First-principles data

We ran PET-MAD-S 1.6 (machine-learned potential) on AlB2-type YB2 [P6/mmm] (+0.75% biaxial strain in the (10-10) plane) (remark: without LO-TO splitting) and found that its top optical phonon is 592 cm-1.